Simulation summary

Within r²SCAN, the (100) facet of V-Pd compound V₂Pd (P4/nmm, no. 129) (7.4 Å thick layer) (remark: doubtful) is found to have an E_surf of 2.2 J/m^2.